We ran ωB97M-V//r2SCAN+rVV10 on the ligand transfer F* + HBr → Br* + HF, which hands Br to a top Zr atom (originally bonded to 5 F and 3 O) on F-covered monoclinic ZrO2(-111), 18.0 F atoms/nm² (cell area 1.33 nm²) (remark: not checked against measurements; the starting site has a lower form; the surface is metastable, as it has a lower form) and found that its energy of the most stable bound state found, relative to the separated reactants is -0.45 eV.
When Sn dissolved interstitially in a-Si:H with 10% H (0 charge state, average over supercells) is calculated with PBEsol on r2SCAN geometries (remark: not checked against measurements; a learned potential made the glass; a saddle is unconfirmed; a lower path may be missing; the glass settles at the lowest site, which raises the barrier), the activation barrier for moving 10 Å from the ground-state site is 2.28 eV.
We ran PBEsol on HSE06 geometries on an N vacancy (charge +3; 5.8 Å into the Al0.25Ga0.75N from the interface at the N face (000-1) of Al0.25Ga0.75N; nearest its centre are Al at 2.4 Å, Ga at 2.4 Å and Ga at 2.4 Å) in a stack of Si3N4 on polar-face Al0.25Ga0.75N (remark: atoms' shifts narrowly missed their lab check; one small model of the interface) and found that its defect-induced initial-state ΔE_B(Al 2p) for one atom at a distance of 2.4 Å from the defect center is 1.76 eV, its defect-induced Ga 2p XPS binding energy shift in the initial-state approximation, averaged over 2 atoms located 2.4 Å from the center of the defect is 1.94 eV, its defect-induced initial-state ΔE_B(Al 2p) for one atom at a distance of 2.7 Å from the defect center is 0.95 eV, its mean defect-induced initial-state ΔE_B(N 1s) over 2 atoms 3.1 Å from the defect's centre (3rd highest of 3 groups there) is 1.01 eV, its initial-state N 1s core-electron binding energy shift (ΔCEBE) induced by the defect on one atom lying 3.1 Å from its centre, the 2nd of 3 classes at that radius from highest to lowest value is 1.21 eV and its defect-induced N 1s XPS binding energy shift in the initial-state approximation for the one atom of the highest-valued of 3 types located 3.1 Å from the center of the defect is 1.30 eV.
When loss of the CH3NC(CH3)NCH2 ligand from Cu(CH3NC(CH3)NCH2)* to the Cu(111) surface, leaving Cu* is calculated with rev-vdW-DF2 (remark: this method puts whole depositions too far uphill), the ΔE of reaction with adsorbates at infinite separation is 0.10 eV.
When SiH2I2* dissociating to SiHI2* + H* on Co/Si-terminated CoSi(100) at 2.6 acac/nm² (1.56 nm² cell, acac: acetylacetonate) is calculated with RPBE//rev-vdW-DF2, the activation barrier for the back reaction starting from separately adsorbed products is 0.14 eV and the TS energy vs. gas-phase reactant is 0.36 eV.
When the etch step (*Ge)GeF3 + HF(g) → *GeH + GeF4(g) (HF breaking the last Ge-Ge back bond; once the site has reacted with 2 F2) on Si0.5Ge0.5(100)-2×1 capped with one F per dimer atom (cell area 1.22 nm²) is calculated with transition-state theory on RPBE//r2SCAN+rVV10 (remark: r2SCAN+rVV10 missed its lab check on barriers; one random arrangement of the alloy), the log10 r (r in s⁻¹ per free site) from the gas phase at 1 Torr, 25 °C is -30.2, the log10 r (r in s⁻¹ per free site) from the gas phase at 1 Torr, 250 °C is -16.2 and the log10 r (r in s⁻¹ per free site) from the gas phase at 1 Torr, 600 °C is -8.7.
We ran r²SCAN on a Zn atom (bonded to 4 O; 3.64 Å from the defect) at an O vacancy with one H 2.1 Å away (charge -1; as H on metal; the missing O was bonded to 3 In and 1 Zn; the metals nearest to the vacant site are Zn at 1.7 Å, In at 1.7 Å, In at 2.1 Å, In at 2.6 Å and Zn at 3.6 Å) in amorphous In-Ga-Zn-O (In:Ga:Zn = 2:1:2) (remark: such values missed their lab check; a learned potential made the glass; it may ionize in a larger cell; metals trap two of the electrons, and in HSE06 such forms are almost never as stable as charge +1) and found that its ⁶⁷Zn quadrupole coupling constant (C_Q) is 18.5 MHz and its EFG tensor asymmetry is 0.86.
We ran r2SCAN ΔSCF on r2SCAN+rVV10 geometries on a C atom (bonded to 3 H and N; C-N 1.44 Å) of intact adsorbed Al(NMe2)3 on clean CoSi2(111) with the surface stacking sequence Si/Co/Si (adsorbate coverage of 0.91 per nm²) (remark: its lab check passed, but had no case like this; the hole is probably overscreened in this small cell) and found that its C 1s binding energy (referenced to the Fermi level, calibrated to one measured line) is 285.14 eV.
We ran r2SCAN-D4/SMD//B3LYP-D4 on the aqueous oxidation of the Si-H bond of SiH(CH3)2-H (a cluster model of hydrogen-rich SiC or SiCO) by H2O2 (oxidation by a one-step mechanism, 1 mol dm⁻³ etchant, 3 explicit water molecules added) (remark: this method missed its lab check; another saddle is lower in this method) and found that its Gibbs free energy barrier at 25 °C (largest rise from the reactants or any preceding minimum) is 113.0 kJ mol⁻¹ and its common logarithm of the transition-state theory (TST) rate per bond per second in 1 molar etchant at 25 °C is -7.0.
When the reaction Si-O + NH3 → Si-NH2 + H-O of one molecule with one Si-O bond in amorphous Zn2SiO4 (mean over 3 typical bonds) is calculated with r2SCAN+rVV10 (remark: barely checked against measurements; a learned potential made the glass; probably about 0.2 eV too low, to judge by coupled cluster on molecules; the search is unsure in glasses with a metal; at some sites the attacked bond doesn't fully break; at some sites a higher saddle may lie on the way), the relative TS energy ΔE_TS (w.r.t. the gas-phase reactant and guest-free glass) is 1.96 eV.
We ran HSE06 ΔSCF on r2SCAN geometries on an O atom (neighbours Ga at 1.91 Å (which has 4 O), Zn at 2.06 Å (3 O), Ga at 2.08 Å (5 O), In at 2.16 Å (5 O); 2.48 Å from the defect) at interstitial H (charge -1; as H on metal; nearest metals Zn at 1.6 Å, Ga at 1.8 Å, Ga at 2.4 Å, Ga at 2.8 Å and Ga at 2.9 Å) in amorphous In-Ga-Zn oxide (In:Ga:Zn = 1:4:1) (remark: not checked against measurements; a learned potential made the glass; usually not the lowest form at this charge; includes a lasting rearrangement of the glass; without the cell's charged background, about 0.2 eV higher per unit of positive charge) and found that its O 1s core-level binding energy shift relative to the O average in the defect-free film is -0.04 eV.
We ran PBEsol ΔSCF on r2SCAN+rVV10 geometries on a C atom (in C8H25N4Zr; bonded to 3 H and N; one of 8 alike) of reacted Zr(NMe2)4 (turned into C8H25N4Zr (with H from the slab, on O)) on amorphous Al2O3 with 7.2 OH per nm² (coverage 0.45 per nm²) (remark: its lab check passed, but had no case like this; one small patch, and a learned potential made the glass; the surface is metastable, as it has a lower form; other products may be lower) and found that its E_B(C 1s) (adsorbate-free surface E_vac = 0, calibrated to one experimental line) is 290.31 eV.
When Ga at the C position (Ga(C)) in 4H-carborundum (P6_3mc, #186) (4H structure, hexagonal C lattice site, charge-neutral, spin moment 1 μ_B, orientation-averaged) is calculated with PBEsol (partly with r2SCAN force constants) + T-matrix and Boltzmann transport (remark: the same calculation in r2SCAN missed its lab check; leaves out scattering by the defect's spin or reorientation; rough, as its electronic state depends on the k-points; sensitive to a small gap between the defect's levels), the κ_L at 300 K with 1 × 10¹⁷ defects/cm³ is 419 W/m-K, the κ_L at 300 K with 1 × 10¹⁸ defects/cm³ is 379 W/m-K, the κ_lat(300 K) at a defect concentration of 1×10¹⁹ cm⁻³ is 267 W/m-K and the κ_L at 300 K with 1 × 10²⁰ defects/cm³ is 124 W/m-K.
When the band of the C-H stretch of CH bonded to two C and Hf (5 modes per cell) at the reacting site after the step O-Hf(C5H5)(NMe2)(OH)* + H2O → O-Hf(C5H5)(OH)2* + HNMe2 (earlier: HfCp(NMe2)3 binds at O-H and loses NMe2 as HNMe2, then H2O replaces the grafted group's NMe2 with OH, releasing HNMe2) on α-cristobalite SiO2(101) with 4.9 single silanols per nm² (1.6 nm² cell) is calculated with r2SCAN+rVV10 (remark: the product may have lower forms), the average length of the stretching bonds is 1.082 angstrom and the Cartesian force constant of the bonded pair projected onto the bond axis is 33.6 eV/Å².
We ran transition-state theory on PBEsol with r2SCAN+rVV10's prefactor on a single Cu adatom on 1 ML pseudomorphic Ru/Mo(110) (remark: not checked against measurements; the added element's arrangement is assumed) and found that its Γ_hop per path in the easiest direction at 25 °C is 400 s⁻¹, its Γ_hop per path in the easiest direction at 100 °C is 40000 s⁻¹ and its Γ_hop per path in the easiest direction at 250 °C is 7.8e+06 s⁻¹.
When a Zn atom (neighbours O at 1.93, 1.94 and 2.13 Å; H at 1.68 Å; nearest metal Ga at 2.98 Å; 1.68 Å from the defect) at an O vacancy holding one H (charge +1; as H on metal; the missing O was bonded to 2 In, 1 Ga and 1 Zn; nearest metals In at 2.0 Å, Zn at 2.1 Å, In at 2.4 Å, Ga at 3.0 Å and Ga at 3.3 Å) in amorphous In-Ga-Zn-O (In:Ga:Zn = 1:3:2) is calculated with HSE06 on r2SCAN geometries (remark: such values missed their lab check; a learned potential made the glass), the ⁶⁷Zn quadrupole coupling constant (C_Q) is 23.5 MHz and the EFG tensor asymmetry is 0.45.
We ran RPBE//rev-vdW-DF2 on the reaction Zr(N(CH3)2)3(Cp)* → Zr(CH3NCH2)(N(CH3)2)2(Cp)* + H* on Si-terminated ZrSi2(021) (axes c < a < b) (remark: no saddle was found on the path; the reactant is unbound in this method, so this means little) and found that its E_max(proposed path) − E(adsorbed reactant) is 1.17 eV.
We ran r2SCAN+rVV10 on initially bare NbN(100), after replacing 10.3 N per nm² by O (0.78 nm² cell) (remark: a rebuilt layer, which a real surface needn't reach; from a provisional projection) and found that its avg. ICOHP (Nb–N back bonds, intact), before modification, surface Nb binding 1 added O is -3.12 eV and its final-state average ICOHP of the unbroken back bonds to N of surface Nb atoms having 1 added O neighbors is -3.32 eV.
When Bi on Al's site in InAl3P4 (P-43m) (an ordered alloy) is calculated with HSE06, the emission bandwidth at 300 K for electron capture by a center of charge +1 is 0.26 eV.
We ran HSE06 on Sr at the Hf position paired with an interstitial H atom (Sr(Hf)–H(i)) in m-hafnium dioxide (most stable geometry for each charge state) (remark: the pair may not be bound; not checked against measurements) and found that its defect level E(-1/-3) − E_v, hydrostatic strain with ΔV/V₀ = -1.5% is 4.536 eV, its defect level E(-1/-3) − E_v, hydrostatic strain with ΔV/V₀ = +1.5% is 4.476 eV, its ε(-1/-3) − E_VBM at +2% biaxial (001) strain is 4.476 eV, its defect level E(-1/-3) − E_v, uniaxially stressed along [100] to -1% strain is 4.521 eV and its defect level E(-1/-3) − E_v, uniaxially stressed along [100] to +1% strain is 4.465 eV.
When an O atom (bonded to 1 In and 2 Ga at 1.82 to 2.10 Å) (the 2nd highest in coupling of 3 such) in amorphous In-Ga-Zn-O (In:Ga:Zn = 1:2:1) (non-defective cell, melt-quench realization 5) is calculated with r²SCAN (remark: such values missed their lab check; a learned potential made the glass), the nuclear quadrupole coupling constant C_Q of ¹⁷O is 5.48 MHz and the EFG tensor asymmetry is 0.43.
We ran RPBE on intergranular diffusion of O along the Σ13 (510)[001] symmetric tilt grain boundary of bcc W (remark: the same calculation in r2SCAN missed its lab check) and found that its segregation energy referenced to the solute's lowest-energy site in bulk W (negative values favor segregation) is -3.15 eV.
When gas-phase ligand exchange between MoO2F2 and TiCl4 to form MoO2ClF and TiCl3F is calculated with CCSD(T)//ωB97X-D3(BJ) (remark: not checked against measurements), the H(products) − H(reactants) at 298 K is -22.7 kJ mol⁻¹.
When N at the O position (N(O)) in anatase titania (spin magnetic moments of 1 and 0 μB in charge states +6 and +5, respectively, metastable in charge state +6) is calculated with r²SCAN (remark: it has rearranged away from the named sites; one charge is never the lowest (negative U); an unsure charge correction; one charge would lose its carrier to a band; such energies were too low in their lab check), the vertical PL energy, conduction band electron captured by the defect at q = +6 is 1.61 eV.